Calculations on Rb2NaIrBr6 in Fm-3m (no spin) with r2SCAN meta-GGA yield a calculated direct gap Eg^dir of 1.55 eV.
Calculations on Na3O6Os in P2_1 with r2SCAN meta-GGA yield a calculated direct gap Eg^dir of 1.58 eV.
With r2SCAN meta-GGA, we obtain for BrInLa2Se4 in Pbam a calculated direct gap Eg^dir of 1.11 eV.
With HSE06 hybrid DFT, we obtain for Ba3C3IrN3 in R-3c a calculated direct gap Eg^dir of 0.46 eV.
With HSE06 hybrid DFT, we obtain for Na3GaP2 in I-42d a calculated direct gap Eg^dir of 1.70 eV.
Calculations on F8SnTi in P2 with HSE06 hybrid DFT yield a calculated direct gap Eg^dir of 6.35 eV.
With HSE06 hybrid DFT, we obtain for lutetium scandium oxide (LuScO3) in Ibca a calculated direct gap Eg^dir of 5.66 eV, a calculated density of 6.88 g cm⁻³ and an E_compound − E_competing phases of 19 meV atom⁻¹.
Calculations on thallium monochloride (TlCl) in Fm-3m with HSE06 hybrid DFT yield a calculated direct gap Eg^dir of 3.16 eV. In experiments on TlCl (CsCl structure, Pm-3m), the smallest direct gap is 3.41 eV (4.2 K, X6+ to X6-).
Calculations on berlinite (aluminium orthophosphate) with HSE06 hybrid DFT yield a calculated direct gap Eg^dir of 7.81 eV.
With HSE06 hybrid DFT, we obtain for GaPSi2 in Pmm2 a calculated direct gap Eg^dir of 1.46 eV.
With HSE06 hybrid DFT, we obtain for SrLu2O4 in Cmcm a calculated direct gap Eg^dir of 4.85 eV, a calculated density of 8.39 g cm⁻³ and an E_compound − E_competing phases of 32 meV atom⁻¹.
Calculations on 2H-LiNbSe2 in P6_3/mmc with HSE06 hybrid DFT yield a calculated direct gap Eg^dir of 1.66 eV.
Calculations on ordered GaSe0.5S0.5 in P6_3mc with HSE06 hybrid DFT yield a calculated direct gap Eg^dir of 2.36 eV.
Calculations on ordered Na0.5Li0.5HSO4 in P1 with HSE06 hybrid DFT yield a calculated direct gap Eg^dir of 7.80 eV.
Calculations on PtS2Se2Zr in R-3m with HSE06 hybrid DFT yield a calculated direct gap Eg^dir of 1.55 eV.
Calculations on AgCl7Ta in P-1 with r2SCAN meta-GGA yield a calculated direct gap Eg^dir of 0.56 eV.